First-principles data

Compound & Symmetry & System & Functional & Result & experimental value \\
\hline
spinel disodium molybdate & - & - & BLYP & theoretical smallest direct gap 4.037 eV & optical gap = 4.57 eV (absorption edge from [F(R)hv]^2 plot, UV-Vis diffuse reflectance) \\
Zn$_2$CdMg$_2$S$_5$ & Imm2 & - & r2SCAN & mean electron mass 0.24 electron masses & - \\
Ga$_5$PAs$_4$ & Cm & - & r2SCAN & lattice constant a 13.18 Å; lattice constant b 3.978 Å; lattice constant c 9.737 Å; density 5.077 g/cm³; mean distance to the nearest neighbour 2.417 Å; β of the conventional cell 119.5 ° & - \\
wurtzite tin monocarbide & - & starting from the wurtzite structure & MACE-MPA-0 (machine-learned potential) & energy of formation 0.7 eV per atom & - \\
lithium osmate & R$\bar{3}$c & - & r²SCAN+D3(BJ) & volume 10 Å³ per atom & - \\
TaTiC$_2$ & Pmmn & +3% [001]/[100] shear strain & WC & theoretical band gap 0.0 eV & - \\
InY$_2$N$_3$ & I4/mmm & - & PET-OMAD-S (machine-learned potential) & volume 14 Å³ per atom & - \\
ZrHfSrBaO$_6$ & R$\bar{3}$m & +2% axial strain in the [1$\bar{1}$00] direction & HSE06@PBE & theoretical band gap 5.2 eV & - \\
CdZn2Te3 & P3m1 & -1% uniaxial strain along [1-100] & PBEsol+D3 & hole mass (harmonic mean over directions) 0.159 m_e & - \\
Ti$_2$GeO$_2$ & I$\bar{4}$m2 & - & r²SCAN+rVV10 & volume 16 Å³ per atom & - \\
Ga$_2$SnO$_4$ & Ama2 & - & PBE & volume 16 Å³ per atom & - \\
Al$_4$AsP$_3$ & P$\bar{4}$3m & - & PBEsol & volume 21 Å³ per atom & - \\